First-principles data

Cu<sub>2</sub>ZnGeTe<sub>4</sub> (Ama2, orthorhombic) by r2SCAN => energy relative to the I-42m order 1.700 meV/atom
AgCd<sub>2</sub>GaO<sub>4</sub> (Ama2, orthorhombic) by BLYP (remark: doubtful: it includes the strain energy of another functional's geometry) => energy relative to the I-42m order 39.07 meV/atom
AgHg<sub>2</sub>InSe<sub>4</sub> (C2, monoclinic) by HSE06 (remark: doubtful: it includes the strain energy of another functional's geometry) => energy relative to the I-42m order 3.234 meV/atom
MgHg<sub>2</sub>ZnSe<sub>4</sub> (Aem2, orthorhombic) by r2SCAN (remark: doubtful: it includes the strain energy of another functional's geometry) => energy relative to the I-42m order 1.288 meV/atom
Li2HgSiSe4 (C2) by PBEsol => energy relative to the I-42m order -1.049 meV/atom
YLu3Cu4C4 (Amm2) by HISS (remark: doubtful: it includes the strain energy of another functional's geometry) => energy relative to the I-42m order 0.258 meV/atom
AgCd<sub>2</sub>AlS<sub>4</sub> (C2, monoclinic) by HSE06 => energy relative to the I-42m order 9.803 meV/atom
MgLi<sub>2</sub>SiS<sub>4</sub> (C2, monoclinic) by vdW-DF3-opt1 (remark: doubtful: it includes the strain energy of another functional's geometry) => energy relative to the I-42m order -7.029 meV/atom
Cs<sub>4</sub>SrCaMg<sub>2</sub>Bi<sub>4</sub> (P1, triclinic) by PBEsol => energy relative to the I-42m order 4.731 meV/atom
LiZn<sub>2</sub>ScO<sub>4</sub> (Ama2, orthorhombic) by r2SCAN => energy relative to the I-42m order 17.55 meV/atom
Cu2InGaTe4 (Amm2) by B1WC (remark: doubtful: it includes the strain energy of another functional's geometry) => energy relative to the I-42m order 9.069 meV/atom
Cu2ZnGeS4 (Ama2) by r2SCAN+D3(BJ) (remark: doubtful: it includes the strain energy of another functional's geometry) => energy relative to the I-42m order 3.721 meV/atom
Mg<sub>2</sub>CuScS<sub>4</sub> (Pmm2, orthorhombic) by LDA (remark: doubtful: it includes the strain energy of another functional's geometry) => energy relative to the I-42m order 48.29 meV/atom
Hg<sub>2</sub>SeTe (I2<sub>1</sub>2<sub>1</sub>2<sub>1</sub>, orthorhombic) by SevenNet-l3i5+D3(BJ) (machine-learned potential) => energy relative to the I-42m order -0.489 meV/atom
Ag2Li2TiS4 (Cm) by HSE06 (remark: doubtful: it includes the strain energy of another functional's geometry) => energy relative to the I-42m order -14.74 meV/atom
MgCd<sub>3</sub>Te<sub>4</sub> (Pmm2, orthorhombic) by vdW-DF-C09 (remark: doubtful: it includes the strain energy of another functional's geometry) => energy relative to the I-42m order -0.383 meV/atom